First-principles data

With PBE+U, we obtain for zinc silicon diphosphide (No. 25) (remark: doubtful: it includes the strain energy of another functional's geometry) a relative energy vs. I-42d ordering of 46.94 meV atom⁻¹.